Computed values

HSE06 run on orthorhombic In32CuAs7P24 in Cmm2 finished: computed bandgap = 0.74 eV
r2SCAN run on rhombohedral ReIn6O12 in R-3 finished: computed bandgap = 0.45 eV